{"compound": "O vacancy in the vicinity of the a-In3GaZn2O8/a-Al2O3 interface", "system": "at a depth of 2.3 Å in amorphous In3GaZn2O8 from interface 1, with 2 Ga and 1 Zn nearest neighbors", "method": "HSE06", "remark": "one site in one model; one charge is only metastable; the glass itself may hold the carrier; includes a wider rearrangement of the stack; not converged with the cell's size; a lower structure may be missing; this method missed its lab check", "defect level (+2/0) above E_V of a-In3GaZn2O8 [eV]": 2.82, "CTL (+2/0) depth below the a-In3GaZn2O8 CBM [eV]": -0.56, "defect level (+2/0) above E_V of a-Al2O3 [eV]": 2.66, "CTL (+2/0) depth below the a-Al2O3 CBM [eV]": 2.77}
{"compound": "O vacancy whose neighbors include 2 N in place of 2 O, near the interface of a-HfO2 on a-In3GaZn2O8", "system": "a-HfO2 side of interface 1, d = 0.1 Å", "method": "r²SCAN", "remark": "one site in one model; one charge is only metastable; the glass itself may hold the carrier; the defect moves or rebonds away from this site; a nearby site is lower; a lower state of another sort isn't counted; includes a wider rearrangement of the stack; the same calculation in HSE06 missed its lab check", "defect level (+3/+2) above E_V of a-In3GaZn2O8 [eV]": 1.85}